Computed values

According to r2SCAN+U, Cu7F32PbSr8 in Immm (remark: the magnetic order is undecided) has a net magnetization of 0.02 Bohr magnetons per atom.